First-principles data

A (101̄0) slab of Y₂RuFe₃ (P6₃/mmc, no. 194) (8.7 Å thick layer) was studied in HSE06, where its mean density of states in a window of roughly ±0.2 eV centred on E_F equals 0.477 states/eV per atom, its DOS spin polarization near E_F equals -22.01 % and its largest single-site spin moment (m_max) equals 3.165 μ_B. A (110) slab of SnMoO₄ (I4₁md, no. 109) (4.7 Å thick layer) was studied in HSE06 (remark: not the ground state), where its computed E_gap equals 3.78 eV. Within PET-OMAD-S (machine-learned potential), neutral V_N in SrRh₂B₂N (I4/mmm, no. 139) (30-atom host supercell, chemical potentials taken from the elemental phases) is found to have an E_f of 1.94 eV. Ru4Rh5 (I4/mmm) was studied in PET-OMAD-S (machine-learned potential), where its minimum optical phonon frequency ω_min at the Γ point (imaginary modes negative) equals 144.5 cm-1. Mn_Mo in tetragonal BaMoO₄ (on 1 of 4 sublattice sites) was studied in r²SCAN+rVV10, where its net spin magnetization integrated over the cell equals 1 μ_B and its largest single-site spin moment (m_max) equals 0.809 μ_B. A (010) film of Au2Zn2Al (about 14 Å thick (on the ordered crystal's own axes), with Ni for the outermost Au) was studied in r²SCAN, where its computed E_gap equals 0.00 eV. Within PBEsol, a (110)-oriented slab of La₂AuGe (thickness: approx. 10 Å, indexing: ordered cell, substitution: Lu for outermost La) is found to have an average nearest-neighbor distance of 2.971 angstrom, a vertical distance between the top and bottom atoms of 7.479 angstrom and a shortest interatomic distance between a substituted site and the remainder of the film of 2.799 angstrom. Within r²SCAN, a (112̄0) slab of MgHg₂ZnS₄ (R3m, no. 160) (4.0 Å thick layer) is found to have a conduction band minimum below the vacuum level of 3.49 eV.